Computed values

r2SCAN+rVV10 predicts that LiBaTe2 (space group P4/nmm, No. 129) has a G-modulus of 17 GPa and an E of 43 GPa.
DFT-r2SCAN predicts that LaAuO2 (space group P2/c, No. 13) has an atomic volume of 18 Å3/atom.
r2SCAN+rVV10 gives Na2InAlGe4 (space group Cc, No. 9) (temperature: 300) a lattice contribution to the c-axis thermal conductivity at 300 K from Boltzmann transport theory at the r2SCAN level of 0.95 W/(m·K).
strained cells' stresses (r2SCAN+rVV10) predicts that Sr3LaBi3 (space group Cc, No. 9) has a P-wave modulus (AMSET input) of 68 GPa.